GGA-PBEsol predicts that the neutral F_{i} defect in YNbO4 (yttrium orthoniobate) (P2/c) (24-atom simulation cell) has a maximum host-atom displacement of 0.255 angstrom.

LDA gives B1 yttrium monoarsenide a calculated energy band gap of 0.00 eV.

GGA-PBEsol gives BrClCs2 (Fm-3m) a calculated energy band gap of 4.83 eV.

r²SCAN predicts that the (110) surface plane of Pb2SSe (P4/mmm) (film thickness 12.2 Å) has an ionization potential (IP) of 4.66 eV.

MACE-MPA-0 (machine-learned potential) gives the (0001) surface plane of ilmenite-type zinc metatitanate (film thickness 9.2 Å) a surface energy per unit area of 0.63 J/m2.

vdW-DF-C09 predicts that the (11-20) surface plane of AgCuLi4Sb2 (R3m) (film thickness 6.9 Å) (remark: doubtful: it includes the strain energy of another functional's geometry) has a surface energy per unit area of 0.81 J/m2.

rev-vdW-DF2 predicts that a 2D form of AsClFe2 (P4mm) (1L) (remark: doubtful) has a work function Φ of 5.01 eV.

HSE06+D3(BJ) gives Nb2S5 (C2) a calculated lowest direct bandgap of 1.352 eV.

rSCAN gives Li3AuH4O4 (Cm) (remark: doubtful: it includes the strain energy of another functional's geometry) an E_f of -1.30 eV per atom.

PET-OMat-S (machine-learned potential) gives AlCoCu (F-43m) a lowest zone-center optical phonon frequency (negative if imaginary) of 209.4 1/cm.

GGA-PBE gives the neutral Va_{Sn} defect (next to 6 Se) in Cd2SSe3Sn2 (R3m) (32-atom simulation cell) a calculated E_LUMO − E_HOMO of 0.000 eV.

GGA-PBE gives the (10-10) surface plane of layered hexagonal aluminium nitride (P63/mmc) (film thickness 5.7 Å) a surface energy per unit area of 1.80 J/m2.